Q: What does r²SCAN give for Ga5ScLa4 (P4/mmm, tetragonal)?
A: The electrons per atom (filled shells, La 5d) is 2.2, the band centre from the Fermi level (filled shells, La 5d) is -1.91 eV, the electrons per atom (filled shells, La 4f) is 0.2, the band centre from the Fermi level (filled shells, La 4f) is -1.01 eV, the electrons per atom (filled shells, Sc 3d) is 1.8 and the band centre from the Fermi level (filled shells, Sc 3d) is -1.77 eV.